Simulation summary

formula; system; functional; remark; result
Zr-doped 180° (010) domain wall (Zr on the Hf site) in the polar orthorhombic Pca2_1 phase of HfO2; with the tetragonal pattern reversed and the polar layers in register, which is locally Pbca, at -2% biaxial strain across the polar axis, charge 0, defect at (0, 0, 0) of the non-polar parent's cell, one defect per 52 Å² of wall, wall moving with oxygen crossing the cation plane; LDA on r²SCAN+rVV10 geometries; not checked against measurements; "E_b (wall step through the defect, easier direction) 0.774 eV; activation energy of the single wall step that crosses the defect, taken in the harder direction 0.783 eV; maximum cumulative energy rise as the domain wall passes the defect, easier direction 0.785 eV; overall barrier to wall passage through the defect, higher-barrier direction 0.785 eV; pristine-wall migration barrier for the same area of wall 0.775 eV"
wurtzite AlN with P replacing N at the 180° domain wall on (21-30); IDB* domain wall, kink-to-kink distance 2½ cells, step carried by the kinks already present, charge state q = 0, planar defect density of 1 per 82 Å² of wall; PBEsol on r²SCAN+rVV10 geometries; not checked against measurements; "E_b (wall step through the defect, easier direction) 0.743 eV; activation energy of the single wall step that crosses the defect, taken in the harder direction 0.759 eV; maximum cumulative energy rise as the domain wall passes the defect, easier direction 1.147 eV; overall barrier to wall passage through the defect, higher-barrier direction 1.186 eV; pristine-wall migration barrier for the same area of wall 0.940 eV"
Y-doped 180° (010) domain wall (Y on the Hf site) in the polar orthorhombic Pca2_1 phase of HfO2; locally Pbca wall with tetragonal-mode reversal but no polar-layer shift, moving with O going through the metal plane, one q = -1 defect per 53 Å² of wall, located at (0, 0, 0) in the non-polar parent cell; LDA on r²SCAN+rVV10 geometries; "not checked against measurements; uncorrected for its images' field, which can attract the wall"; "E_b (wall step through the defect, easier direction) 0.897 eV; activation energy of the single wall step that crosses the defect, taken in the harder direction 0.943 eV; maximum cumulative energy rise as the domain wall passes the defect, easier direction 0.919 eV; overall barrier to wall passage through the defect, higher-barrier direction 0.956 eV"
V_O at the 180° (110) DW in polar o-phase Hf0.5Zr0.5O2 (Pca2_1); with the tetragonal pattern reversed and the polar layers in register, cations ordered in planes that alternate along c, charge 0, defect at (0.25, 0.25, 0.25) of the non-polar parent's cell, 4-fold O site, one defect per 74 Å² of wall, wall moving with oxygen crossing the cation plane; PBEsol on r²SCAN+rVV10 geometries; "not checked against measurements; depends on the cell's width"; "E_b (wall step through the defect, easier direction) 0.217 eV; activation energy of the single wall step that crosses the defect, taken in the harder direction 0.276 eV; maximum cumulative energy rise as the domain wall passes the defect, easier direction 0.306 eV; overall barrier to wall passage through the defect, higher-barrier direction 0.339 eV; pristine-wall migration barrier for the same area of wall 0.256 eV"
wurtzite AlN with Fe replacing Al at the 180° domain wall on (10-10); zigzag IDB*, defect charge 0 e, 1 defect/93 Å² of domain wall, wall constrained to stay flat while moving; LDA on r²SCAN+rVV10 geometries; not checked against measurements; "E_b (wall step through the defect, easier direction) 2.839 eV; activation energy of the single wall step that crosses the defect, taken in the harder direction 2.923 eV; maximum cumulative energy rise as the domain wall passes the defect, easier direction 3.036 eV; overall barrier to wall passage through the defect, higher-barrier direction 3.056 eV; pristine-wall migration barrier for the same area of wall 2.976 eV"
wurtzite AlN with Y replacing Al at the 180° domain wall on (10-10); zigzag IDB*, defect charge 0 e, 1 defect/93 Å² of domain wall, wall constrained to stay flat while moving; r²SCAN on r²SCAN+rVV10 geometries; not checked against measurements; "E_b (wall step through the defect, easier direction) 3.264 eV; activation energy of the single wall step that crosses the defect, taken in the harder direction 3.404 eV; maximum cumulative energy rise as the domain wall passes the defect, easier direction 3.351 eV; overall barrier to wall passage through the defect, higher-barrier direction 3.404 eV; pristine-wall migration barrier for the same area of wall 3.110 eV"
vacant N site at the (21-30)-oriented 180° domain wall in w-AlN; IDB* domain wall, kink-to-kink distance 2½ cells, step carried by the kinks already present, charge state q = +3, planar defect density of 1 per 82 Å² of wall; HSE06 on r²SCAN+rVV10 geometries; "not checked against measurements; uncorrected for its images' field, which can attract the wall"; "E_b (wall step through the defect, easier direction) 0.568 eV; activation energy of the single wall step that crosses the defect, taken in the harder direction 0.577 eV; maximum cumulative energy rise as the domain wall passes the defect, easier direction 1.598 eV; overall barrier to wall passage through the defect, higher-barrier direction 2.060 eV"
W in place of Nb at the 180° domain wall on (11-20) in R3c LiNbO3; the Y wall, charge +1, defect at (0, 0, 0) of the non-polar parent's rhombohedral cell, one defect per 82 Å² of wall; HSE06 on r²SCAN+rVV10 geometries; "not checked against measurements; uncorrected for its images' field, which can attract the wall"; "E_b (wall step through the defect, easier direction) 0.215 eV; activation energy of the single wall step that crosses the defect, taken in the harder direction 0.218 eV; maximum cumulative energy rise as the domain wall passes the defect, easier direction 0.225 eV; overall barrier to wall passage through the defect, higher-barrier direction 0.229 eV"
Al on the Hf sublattice paired with a missing O atom at the 180° ferroelectric domain wall on (110) in polar orthorhombic (Pca2₁) HfO2; with the tetragonal pattern reversed and the polar layers in register, charge +1, defect at (0, 0, 0) and (0.25, -0.25, 0.25) of the non-polar parent's cell, 3-fold O site, one defect per 73 Å² of wall, wall moving with oxygen crossing the cation plane; r²SCAN on r²SCAN+rVV10 geometries; "not checked against measurements; depends on the cell's width; an upper bound; uncorrected for its images' field, which can attract the wall"; "E_b (wall step through the defect, easier direction) 0.166 eV; activation energy of the single wall step that crosses the defect, taken in the harder direction 0.928 eV; maximum cumulative energy rise as the domain wall passes the defect, easier direction 1.100 eV; overall barrier to wall passage through the defect, higher-barrier direction 1.102 eV"
Y-doped 180° (100) domain wall (Y on the Zr site) in the polar orthorhombic Pca2_1 phase of ZrO2; no sign change of the tetragonal X_2⁻ mode, polar layers in register, net charge -1, defect at fractional position (0, 0, 0) of the nonpolar parent, wall area 51 Å² per defect, wall migration by the shift-inside path (O stays in its cation tetrahedron); LDA on r²SCAN+rVV10 geometries; "not checked against measurements; the fixed cell favours places midway through a step; depends on the cell's width; uncorrected for its images' field, which can attract the wall"; "E_b (wall step through the defect, easier direction) 0.050 eV; activation energy of the single wall step that crosses the defect, taken in the harder direction 0.052 eV; maximum cumulative energy rise as the domain wall passes the defect, easier direction 0.238 eV; overall barrier to wall passage through the defect, higher-barrier direction 0.241 eV"
Ta-on-Li substitutional defect at the 180° ferroelectric domain wall parallel to (11-20) in R3c LiTaO3; Y-type wall, q = +4, defect at (0.25, 0.25, 0.25) in the rhombohedral cell of the paraelectric parent, 81 Å² of wall per defect; r²SCAN on r²SCAN+rVV10 geometries; "not checked against measurements; the periodic cell distorts the wall's potential step; uncorrected for its images' field, which can attract the wall"; "E_b (wall step through the defect, easier direction) 1.245 eV; activation energy of the single wall step that crosses the defect, taken in the harder direction 1.259 eV; maximum cumulative energy rise as the domain wall passes the defect, easier direction 1.265 eV; overall barrier to wall passage through the defect, higher-barrier direction 1.307 eV"
Ti-doped 180° (100) domain wall (Ti on the Hf site) in the polar orthorhombic Pca2_1 phase of HfO2; no sign change of the tetragonal X_2⁻ mode, polar layers in register, net charge 0, defect at fractional position (0, 0, 0) of the nonpolar parent, wall area 51 Å² per defect, wall migration by the shift-inside path (O stays in its cation tetrahedron); PBEsol on r²SCAN+rVV10 geometries; "not checked against measurements; the fixed cell favours places midway through a step; depends on the cell's width"; "E_b (wall step through the defect, easier direction) 0.331 eV; activation energy of the single wall step that crosses the defect, taken in the harder direction 0.332 eV; maximum cumulative energy rise as the domain wall passes the defect, easier direction 0.441 eV; overall barrier to wall passage through the defect, higher-barrier direction 0.442 eV"
wurtzite AlN with Be replacing Al at the 180° domain wall on (21-30); IDB* domain wall, kink-to-kink distance 2½ cells, step carried by the kinks already present, charge state q = -1, planar defect density of 1 per 82 Å² of wall; LDA on r²SCAN+rVV10 geometries; "not checked against measurements; uncorrected for its images' field, which can attract the wall"; "E_b (wall step through the defect, easier direction) 0.876 eV; activation energy of the single wall step that crosses the defect, taken in the harder direction 0.876 eV; maximum cumulative energy rise as the domain wall passes the defect, easier direction 1.121 eV; overall barrier to wall passage through the defect, higher-barrier direction 1.139 eV"
wurtzite AlN with Sc replacing Al at the 180° domain wall on (10-10); zigzag wall with the IDB* structure, biaxial strain ⊥ c = +4%, q = 0, wall area 94 Å²/defect, wall planarity enforced during motion; r²SCAN+rVV10; not checked against measurements; "E_b (wall step through the defect, easier direction) 1.872 eV; activation energy of the single wall step that crosses the defect, taken in the harder direction 2.055 eV; maximum cumulative energy rise as the domain wall passes the defect, easier direction 2.171 eV; overall barrier to wall passage through the defect, higher-barrier direction 2.177 eV; pristine-wall migration barrier for the same area of wall 2.007 eV"
Ce-doped 180° (010) domain wall (Ce on the Zr site) in the polar orthorhombic Pca2_1 phase of ZrO2; no sign change of the tetragonal X_2⁻ mode, polar layers in register, net charge 0, defect at fractional position (0, 0, 0) of the nonpolar parent, wall area 54 Å² per defect, wall migration by the shift-inside path (O stays in its cation tetrahedron); r²SCAN on r²SCAN+rVV10 geometries; not checked against measurements; "E_b (wall step through the defect, easier direction) 0.037 eV; activation energy of the single wall step that crosses the defect, taken in the harder direction 0.134 eV; maximum cumulative energy rise as the domain wall passes the defect, easier direction 0.302 eV; overall barrier to wall passage through the defect, higher-barrier direction 0.305 eV; pristine-wall migration barrier for the same area of wall 0.056 eV"
Hf substituting for Ti at the 180° domain wall on (100) in tetragonal BaTiO3; biaxially clamped to SrTiO3 along a and b, defect charge state 0, located at (0.5, 0.5, 0.5) of the paraelectric parent cell, periodic wall area 65 Å² per defect, wall moved without bending; PBEsol on r²SCAN+rVV10 geometries; not checked against measurements; "E_b (wall step through the defect, easier direction) 0.176 eV; activation energy of the single wall step that crosses the defect, taken in the harder direction 0.176 eV; maximum cumulative energy rise as the domain wall passes the defect, easier direction 0.333 eV; overall barrier to wall passage through the defect, higher-barrier direction 0.333 eV; pristine-wall migration barrier for the same area of wall 0.307 eV"
vacant O site at the (11-20)-oriented 180° domain wall in w-ZnO; (11-20) armchair IDB, defect in the +2 charge state, 116 Å² of wall per defect, wall constrained to stay flat while moving; r²SCAN on r²SCAN+rVV10 geometries; "not checked against measurements; uncorrected for its images' field, which can attract the wall"; "E_b (wall step through the defect, easier direction) 0.698 eV; activation energy of the single wall step that crosses the defect, taken in the harder direction 0.698 eV; maximum cumulative energy rise as the domain wall passes the defect, easier direction 1.143 eV; overall barrier to wall passage through the defect, higher-barrier direction 1.144 eV"
Gd on the Hf sublattice paired with a missing O atom at the 180° ferroelectric domain wall on (010) in polar orthorhombic (Pca2₁) Hf0.5Zr0.5O2; cations ordered in alternating (001) layers, Pbca-type wall reversing the tetragonal pattern but keeping polar-layer registry, q = +1 complex involving a 3-coordinate O site, at (0, 0, 0) and (0.25, -0.25, -0.25) in the paraelectric parent cell, one per 53 Å² of wall, switching path with O going through the cation plane; LDA on r²SCAN+rVV10 geometries; "not checked against measurements; the defect partly reverses its neighbours; the defect changes its form as the wall passes; a layer can be half reversed, so the wall's places are only nominal; the defect's form is only metastable; a well on the path isn't counted; uncorrected for its images' field, which can attract the wall"; "E_b (wall step through the defect, easier direction) 0.947 eV; activation energy of the single wall step that crosses the defect, taken in the harder direction 1.252 eV; maximum cumulative energy rise as the domain wall passes the defect, easier direction 1.313 eV; overall barrier to wall passage through the defect, higher-barrier direction 1.585 eV"
V_O at the 180° (010) DW in polar o-phase HfO2 (Pca2_1); opposite tetragonal-mode signs in the two domains, no polar-layer offset (locally Pbca), q = +2, defect at nonpolar parent coordinates (0.25, 0.25, 0.25), 4-coordinate O site, 53 Å² of DW per defect, DW motion with O crossing the cation plane; HSE06 on r²SCAN+rVV10 geometries; "not checked against measurements; uncorrected for its images' field, which can attract the wall"; "E_b (wall step through the defect, easier direction) 1.421 eV; activation energy of the single wall step that crosses the defect, taken in the harder direction 1.465 eV; maximum cumulative energy rise as the domain wall passes the defect, easier direction 1.532 eV; overall barrier to wall passage through the defect, higher-barrier direction 1.532 eV"
Al substituting for Ti at the 180° domain wall on (100) in tetragonal PbTiO3; biaxially clamped to SrTiO3 along a and b, defect charge state -1, located at (0.5, 0.5, 0.5) of the paraelectric parent cell, periodic wall area 65 Å² per defect, wall moved without bending; r²SCAN on r²SCAN+rVV10 geometries; "not checked against measurements; uncorrected for its images' field, which can attract the wall"; "E_b (wall step through the defect, easier direction) 0.230 eV; activation energy of the single wall step that crosses the defect, taken in the harder direction 0.230 eV; maximum cumulative energy rise as the domain wall passes the defect, easier direction 0.454 eV; overall barrier to wall passage through the defect, higher-barrier direction 0.455 eV"
La on the Hf sublattice paired with a missing O atom at the 180° ferroelectric domain wall on (010) in polar orthorhombic (Pca2₁) HfO2; tetragonal distortion in antiphase across a Pbca-like boundary, polar layers not offset, net charge +1, pair at nonpolar parent coordinates (0, 0, 0) and (-0.25, -0.25, -0.25), O site of coordination number 3, 53 Å² of boundary per pair, boundary motion with O traversing the cation plane; LDA on r²SCAN+rVV10 geometries; "not checked against measurements; the defect changes its form as the wall passes; a layer can be half reversed, so the wall's places are only nominal; uncorrected for its images' field, which can attract the wall"; "E_b (wall step through the defect, easier direction) 0.634 eV; activation energy of the single wall step that crosses the defect, taken in the harder direction 1.777 eV; maximum cumulative energy rise as the domain wall passes the defect, easier direction 0.929 eV; overall barrier to wall passage through the defect, higher-barrier direction 2.076 eV"
wurtzite AlN with Ca replacing Al at the 180° domain wall on (11-20); (11-20) armchair IDB, defect in the -1 charge state, 107 Å² of wall per defect, wall constrained to stay flat while moving; HSE06 on r²SCAN+rVV10 geometries; "not checked against measurements; uncorrected for its images' field, which can attract the wall"; "E_b (wall step through the defect, easier direction) 1.842 eV; activation energy of the single wall step that crosses the defect, taken in the harder direction 1.842 eV; maximum cumulative energy rise as the domain wall passes the defect, easier direction 2.178 eV; overall barrier to wall passage through the defect, higher-barrier direction 2.178 eV"
wurtzite GaN with O replacing N at the 180° domain wall on (21-30); IDB* domain wall, kink-to-kink distance 2½ cells, step carried by the kinks already present, charge state q = +1, planar defect density of 1 per 87 Å² of wall; LDA on r²SCAN+rVV10 geometries; "not checked against measurements; uncorrected for its images' field, which can attract the wall"; "E_b (wall step through the defect, easier direction) 0.969 eV; activation energy of the single wall step that crosses the defect, taken in the harder direction 0.970 eV; maximum cumulative energy rise as the domain wall passes the defect, easier direction 1.343 eV; overall barrier to wall passage through the defect, higher-barrier direction 1.372 eV"
Sr substituting for Ba at the 180° domain wall on (100) in tetragonal BaTiO3; biaxially clamped to SrTiO3 along a and b, defect charge state 0, located at (0, 0, 0) of the paraelectric parent cell, periodic wall area 65 Å² per defect, wall moved without bending; PBEsol on r²SCAN+rVV10 geometries; not checked against measurements; "E_b (wall step through the defect, easier direction) 0.292 eV; activation energy of the single wall step that crosses the defect, taken in the harder direction 0.329 eV; maximum cumulative energy rise as the domain wall passes the defect, easier direction 0.330 eV; overall barrier to wall passage through the defect, higher-barrier direction 0.330 eV; pristine-wall migration barrier for the same area of wall 0.307 eV"
Sc substituting for Ti at the 180° domain wall on (100) in tetragonal PbTiO3; biaxially clamped to SrTiO3 along a and b, defect charge state -1, located at (0.5, 0.5, 0.5) of the paraelectric parent cell, periodic wall area 65 Å² per defect, wall moved without bending; r²SCAN on r²SCAN+rVV10 geometries; "not checked against measurements; uncorrected for its images' field, which can attract the wall"; "E_b (wall step through the defect, easier direction) 0.200 eV; activation energy of the single wall step that crosses the defect, taken in the harder direction 0.201 eV; maximum cumulative energy rise as the domain wall passes the defect, easier direction 0.440 eV; overall barrier to wall passage through the defect, higher-barrier direction 0.440 eV"
Sr in place of Hf at the 180° domain wall on (010) in polar orthorhombic (Pca21) Hf0.5Zr0.5O2; with the tetragonal pattern reversed and the polar layers in register, which is locally Pbca, cations ordered in planes that alternate along c, charge -2, defect at (0, 0, 0) of the non-polar parent's cell, one defect per 53 Å² of wall, wall moving with oxygen crossing the cation plane; LDA on r²SCAN+rVV10 geometries; "not checked against measurements; uncorrected for its images' field, which can attract the wall"; "E_b (wall step through the defect, easier direction) 0.734 eV; activation energy of the single wall step that crosses the defect, taken in the harder direction 0.826 eV; maximum cumulative energy rise as the domain wall passes the defect, easier direction 0.902 eV; overall barrier to wall passage through the defect, higher-barrier direction 0.993 eV"
wurtzite AlN with Ti replacing Al at the 180° domain wall on (10-10); zigzag IDB*, defect charge +1 e, 1 defect/93 Å² of domain wall, wall constrained to stay flat while moving; HSE06 on r²SCAN+rVV10 geometries; "not checked against measurements; uncorrected for its images' field, which can attract the wall"; "E_b (wall step through the defect, easier direction) 2.797 eV; activation energy of the single wall step that crosses the defect, taken in the harder direction 2.835 eV; maximum cumulative energy rise as the domain wall passes the defect, easier direction 3.147 eV; overall barrier to wall passage through the defect, higher-barrier direction 3.192 eV"
O-bound H⁺ at the 180° DW on (100) in o-ZrO2 (Pca2_1); with the tetragonal pattern reversed and the polar layers in register, charge +1, defect at (0.25, 0.75, 0.25) of the non-polar parent's cell, 3-fold O site, one defect per 51 Å² of wall, wall moving with oxygen crossing the cation plane; HSE06 on r²SCAN+rVV10 geometries; "not checked against measurements; uncorrected for its images' field, which can attract the wall"; "E_b (wall step through the defect, easier direction) 0.000 eV; activation energy of the single wall step that crosses the defect, taken in the harder direction 0.185 eV; maximum cumulative energy rise as the domain wall passes the defect, easier direction 0.429 eV; overall barrier to wall passage through the defect, higher-barrier direction 0.433 eV"
Mg on the Hf sublattice paired with a missing O atom at the 180° ferroelectric domain wall on (010) in polar orthorhombic (Pca2₁) Hf0.5Zr0.5O2; cations ordered in alternating (001) layers, Pbca-type wall reversing the tetragonal pattern but keeping polar-layer registry, q = 0 complex involving a 3-coordinate O site, at (0, 0, 0) and (0.25, -0.25, 0.25) in the paraelectric parent cell, one per 53 Å² of wall, switching path with O going through the cation plane; LDA on r²SCAN+rVV10 geometries; not checked against measurements; "E_b (wall step through the defect, easier direction) 0.885 eV; activation energy of the single wall step that crosses the defect, taken in the harder direction 0.983 eV; maximum cumulative energy rise as the domain wall passes the defect, easier direction 0.950 eV; overall barrier to wall passage through the defect, higher-barrier direction 0.983 eV; pristine-wall migration barrier for the same area of wall 0.766 eV"
wurtzite AlN with Zn replacing Al at the 180° domain wall on (21-30); IDB* domain wall, kink-to-kink distance 2½ cells, step carried by the kinks already present, charge state q = -1, planar defect density of 1 per 82 Å² of wall; r²SCAN on r²SCAN+rVV10 geometries; "not checked against measurements; uncorrected for its images' field, which can attract the wall"; "E_b (wall step through the defect, easier direction) 0.937 eV; activation energy of the single wall step that crosses the defect, taken in the harder direction 0.943 eV; maximum cumulative energy rise as the domain wall passes the defect, easier direction 1.173 eV; overall barrier to wall passage through the defect, higher-barrier direction 1.198 eV"
N-doped 180° (010) domain wall (N on the O site) in the polar orthorhombic Pca2_1 phase of ZrO2; opposite tetragonal-mode signs in the two domains, no polar-layer offset (locally Pbca), q = -1, defect at nonpolar parent coordinates (0.25, 0.75, 0.25), 3-coordinate O site, 54 Å² of DW per defect, DW motion with O crossing the cation plane; HSE06 on r²SCAN+rVV10 geometries; "not checked against measurements; uncorrected for its images' field, which can attract the wall"; "E_b (wall step through the defect, easier direction) 0.734 eV; activation energy of the single wall step that crosses the defect, taken in the harder direction 0.794 eV; maximum cumulative energy rise as the domain wall passes the defect, easier direction 0.831 eV; overall barrier to wall passage through the defect, higher-barrier direction 0.853 eV"
O-bound H⁺ at the 180° DW on (100) in o-Hf0.5Zr0.5O2 (Pca2_1); X_2^- mode keeps its sign across the DW, polar layers unshifted, [001] layered cation ordering, q = +1, O_4c site at (0.25, 0.25, 0.25) in the nonpolar reference cell, 1 defect/51 Å² of DW, DW motion by O shifts inside the cation tetrahedra; PBEsol on r²SCAN+rVV10 geometries; "not checked against measurements; the proton changes its anion as the wall passes; the fixed cell favours places midway through a step; depends on the cell's width; a lower path may be missing; a well on the path isn't counted; uncorrected for its images' field, which can attract the wall; the defect changes its form as the wall passes"; "E_b (wall step through the defect, easier direction) 0.293 eV; activation energy of the single wall step that crosses the defect, taken in the harder direction 0.345 eV"